Computed values

Compound	Symmetry	System	Method	Remark	Result
post-perovskite calcium iridate	-	-	DFT-LDA	-	density of states within about 0.2 eV of the Fermi level 0.738 states/eV per atom; largest spin moment on one atom 0.001 μB
SnBiSbTe4	-	sheet	HSE06@PBE	-	electron affinity 4.21 eV
K4CdAs2	R-3m	-	PET-OMat-S (machine-learned potential)	-	formation energy -0.43 eV per atom
WGeSi2O8	No. 156	-	DFT-LDA	doubtful: it includes the strain energy of another functional's geometry	formation energy -2.35 eV per atom